Computed values

interstitial O near the a-Al2O3/a-In3GaZn2O8 interface, 2.6 Å into the amorphous In3GaZn2O8 from interface 2, bonded to 1 O + 1 Zn at charge +1, bonded to 1 Ga + 1 In + 1 Zn at charge -2 | HISS (remark: one site in one model; its depth differs with its charge; the same calculation in HSE06 missed its lab check) | ε(0/-2) − E_VBM, a-In3GaZn2O8: 1.83 eV